P-substituted 2H-MoS2 (P63/mmc, 1.56% of S replaced, N_P = 5.8×10²⁰ cm⁻³), layered bulk, neutral dopants in a periodic supercell, undoped r2SCAN+rVV10 lattice parameters, without SOC; HSE06 on r2SCAN+rVV10 geometries (remark: not checked against measurements); free-hole-to-acceptor ratio p/NA: 1; calculated band gap of the pristine host: 1.489 eV
boron-doped Si3Ge (P-4m2) containing 3.8×10²⁰ cm⁻³ of substitutional B_Si (1.04% of that sublattice), ordered alloy, periodic neutral dopants, site beside 4 Si, r2SCAN lattice of the undoped material, site symmetry -42m, SOC not included; LAK on r2SCAN geometries (remark: not checked against measurements; another form is close in energy, and other methods may prefer it); free-hole-to-acceptor ratio p/NA: 1
aluminum-doped Si3Ge (P-4m2) containing 1.9×10²⁰ cm⁻³ of substitutional Al_Si (0.521% of that sublattice), ordered-alloy crystal, periodically repeated neutral dopant, C2v site next to 2 Si and 2 Ge, fixed undoped r2SCAN cell, no spin–orbit coupling; TASK on r2SCAN geometries (remark: not checked against measurements; another form is close in energy, and other methods may prefer it); free-hole-to-acceptor ratio p/NA: 1
Sb-substituted 2H-MoTe2 (P63/mmc, 1% of Te replaced, N_Sb = 2.6×10²⁰ cm⁻³), layered bulk, neutral dopants in a periodic supercell, undoped r2SCAN+rVV10 lattice parameters, without SOC; LAK on r2SCAN+rVV10 geometries (remark: not checked against measurements); free-hole-to-acceptor ratio p/NA: 1